Calculated properties

Formula & Space group & System & Theory & N(E) within ~0.4 eV of EF [states/eV per atom] \\
\hline
Ti8MnCu3 & P4/mmm, no. 123 & platinum-for-copper substitution (Pt(Cu)) (site 1 of 2), on 1 of 12 sublattice sites & SCAN+rVV10 & 0.933 \\